Calculated properties

* CuNSr in C2/c, monoclinic: r²SCAN elastic stiffness C44 34.6 GPa, elastic stiffness C55 33.0 GPa, elastic stiffness C66 43.5 GPa, elastic stiffness C15 -0.6 GPa, elastic stiffness C25 -3.3 GPa, elastic stiffness C35 0.1 GPa
* Au$_{2}$MnPd in I-4m2, tetragonal: r²SCAN elastic stiffness C11 184 GPa, elastic stiffness C12 137 GPa, elastic stiffness C13 125 GPa, elastic stiffness C33 200 GPa, elastic stiffness C44 61.8 GPa, elastic stiffness C66 78.1 GPa